Calculated properties

FeNi2O4 in Fd-3m was studied in DFT (LDA) (remark: doubtful), where its density of states within about 0.4 eV of the Fermi level equals 0.734 states/eV per atom, its spin polarisation near the Fermi level equals 1.51 % and its largest spin moment on one atom equals 2.722 μB. A neutral N interstitial in YScHf2P4 in P2/m (32-atom cell) was studied in DFT-HSE06, where its density of states within about 0.4 eV of the Fermi level equals 0.254 states/eV per atom. Within DFT-r2SCAN, HfNi4Al3 in R-3m is found to have a density of states within about 0.4 eV of the Fermi level of 0.501 states/eV per atom. Within DFT-PBEsol, a (100) slab of Sc2Zn2Sn (about 10 Å thick (on the ordered crystal's own axes)) is found to have a work function of 3.56 eV. V4AgGaC2 in P-6m2 was studied in DFT-r2SCAN, where its lattice constant a equals 2.915 Å and its lattice constant c equals 13.19 Å. Within DFT-HSE06, La6CO5 in C2/m is found to have a density of states within about 0.4 eV of the Fermi level of 0.298 states/eV per atom. Within DFT-r2SCAN, a (110) slab of RhAuGa3 in C2/m (4.4 Å film) is found to have a work function of 4.62 eV. Vac_Sn^{0} (next to 4 Se and 2 Te) in PbSnSeTe in Pmm2 (32-atom cell, from the pure elements) was studied in vdW-DF3-opt2 (remark: doubtful: it includes the strain energy of another functional's geometry), where its formation energy equals 1.52 eV. A (110) slab of ScTiCo2 in Fm-3m (4.3 Å film) was studied in DFT (LDA), where its net magnetic moment equals 0.00 μB/atom. Within DFT-PBEsol, Rh2ZnB in Cmcm is found to have a bulk modulus of 230 GPa. Within r²SCAN+D4, a neutral N vacancy (site 3 of 3) in In2NAs in P1 (24-atom cell, from the pure elements) is found to have a formation energy of 0.75 eV. Within r²SCAN+D3(BJ), HfZr3STe7 in P3m1 is found to have a lattice constant a of 3.938 Å and a lattice constant c of 26.62 Å. Within DFT-r2SCAN, Vac_Ti^{0} (12-fold site) in Ti6CoS2 in P31m (27-atom cell, from the pure elements) is found to have a formation energy of 2.13 eV. Al_Rh^{0} in MgIrRhAl in F-43m (32-atom cell) was studied in DFT-HSE06, where its density of states within about 0.4 eV of the Fermi level equals 0.174 states/eV per atom. Within r²SCAN+D3(BJ)-ATM, B_N (site 2 of 2) in silver tricyanomethanide in Ima2 (5.56% B) is found to have a theoretical widest gap near the Fermi level of 2.342 eV and a theoretical gap between filled and empty levels of 1.194 eV. A (11-20) slab of lithium hexafluoroplumbate in P-31m (5.0 Å film) was studied in DFT-HSE06, where its ionization energy equals 10.31 eV. La3Ag2NiGa2Sn in Amm2 was studied in DFT-r2SCAN (remark: doubtful), where its energy of mixing from La3Ag2NiSn3 and La3Ag2NiGa3 in the P-62m structure equals -3.084 meV/atom. Within MS0, Na substituting for Zr (site 1 of 3) in HfZr3Sn2N2 in P3m1 (1 in 12) is found to have a density of states within about 0.4 eV of the Fermi level of 0.427 states/eV per atom. The (110) surface of Sr3BeN2O in P4/mmm (10.6 Å film) was studied in DFT-HSE06, where its surface energy equals 0.55 J/m2. Within r²SCAN+D3(BJ), a 2D slab of Sb2SeTe2 in P2/m (2 layers) is found to have an ionization energy of 5.03 eV. Ag_Cd in Cd2GeAs4 in Pnma (1 in 8) was studied in DFT-r2SCAN, where its lattice constant a equals 7.260 Å, its lattice constant b equals 7.434 Å, its lattice constant c equals 12.71 Å, its mean distance from the doped site to its 4 nearest neighbours equals 2.657 Å and its change in volume per atom equals -1.167 %. Within r²SCAN+SOC, Ir_Zn in Ti2ZnN MAX phase (1 in 8) (remark: doubtful: it includes the strain energy of another functional's geometry) is found to have a substitution energy of -0.53 eV. Cu_Ni (site 2 of 2) in TiCoNi6 in P4/mmm (1 in 24) was studied in vdW-DF-C09 (remark: doubtful: it includes the strain energy of another functional's geometry), where its substitution energy equals 0.37 eV. Within DFT-PBEsol, Ta4HfB6 in P2/m is found to have a volume of 10.7 Å³/atom. Vac_Ge^{0} (4-fold site) in Ba2AuIn4Ge3 in P-4m2 (30-atom cell) was studied in DFT-HSE06, where its density of states within about 0.4 eV of the Fermi level equals 0.330 states/eV per atom. K2Ca2SbBi in P4mm was studied in DFT-HSE06, where its theoretical widest gap near the Fermi level equals 1.763 eV and its theoretical gap between filled and empty levels equals 1.763 eV. A 2D slab of Hf3Ti2S5Se5 in Cm (1 layer) was studied in HSE06+D3(BJ), where its ionization energy equals 6.08 eV. Within r²SCAN+D3(BJ), Vac_Mo^{0} (site 4 of 4) in Mo4S7Te in Cm (24-atom cell) is found to have a mean outward shift of the defect site's first shell of neighbours of -0.025 Å and a largest shift of a host atom of 0.440 Å. Within HISS, the (110) surface of Ta8Co in I4/mmm (20.3 Å film) is found to have a density of states within about 0.2 eV of the Fermi level of 0.681 states/eV per atom. A (010) slab of LaY2ScO6 in Cm (7.4 Å film) was studied in BEEF-vdW, where its electron affinity equals 2.18 eV. Within DFT-r2SCAN, Al_Zn (site 1 of 2) in Mg2Zn3O5 in Cm (1 in 9) is found to have a lattice constant a of 5.568 Å, a lattice constant b of 16.15 Å, a lattice constant c of 3.233 Å, a mean distance from the doped site to its 4 nearest neighbours of 1.796 Å and a change in volume per atom of 0.117 %. Within DFT-HSE06, Hg2Zn3Te5 in Cm is found to have a shortest distance between two atoms of 2.652 Å.